DFT results

CrTiSiN (R3m), (0001) in-plane biaxial strain of +2%; PBEsol; near-Fermi-level density of states (DOS, window half-width ≈ 0.2 eV): 0.900 states/eV per atom; mean Fermi velocity ⟨v_F⟩: 2.149 10⁵ m/s; degree of spin polarisation around E_F: 8.05 %; largest on-site spin moment: 0.618 Bohr magnetons; energy relative to the unstrained structure: 6.493 meV atom⁻¹; mean in-plane stress σ_∥ (positive = tensile): 4.857 GPa
Sc2Se2Te, sheet; PBE (remark: doubtful); electron affinity χ: 4.91 eV